Simulation summary

- WMoTe2Se2, free-standing 2D crystal: HSE06@PBE calculated E_g 1.77 eV
- rhombohedral MgZnSn2O6 [R3], point defect Cu_Zn, 1/4 substitution: HSE06+D3(BJ) calculated ε(lowest unoccupied) − ε(highest occupied) 0.000 eV, net spin magnetization integrated over the cell 1 Bohr magnetons, largest local spin magnetic moment μ_spin 0.693 Bohr magnetons
- monoclinic MgZn2SeTe2 [Cm]: DFT (PBEsol) calculated maximum bandgap in the neighbourhood of the Fermi energy 0.921 eV, calculated ε(lowest unoccupied) − ε(highest occupied) 0.921 eV
- monoclinic Cd3Zn3Se3TeS2 [Cm]: DFT (PBEsol) conduction-band effective mass 0.09 mₑ